{"formula": "pristine Ru(0001)", "case": "Ru atom (in C14H18Ru; bonded to H and 6 C, and to 3 Ru of the surface) of reacted Ru(EtCp)2 (rearranged), at a coverage of 0.99/nm²", "xc": "r²SCAN+rVV10", "remark": "other products may be lower", "bonded Ru–H distance [angstrom]": 1.73, "shortest Ru–C bond [angstrom]": 2.04, "longest Ru–C bond [angstrom]": 2.28, "shortest bond length Ru-Ru (to the surface) [Å]": 2.58, "longest bond length Ru-Ru (to the surface) [Å]": 2.86, "height above the topmost non-hydrogen atom of the adsorbate-free surface [angstrom]": 2.2}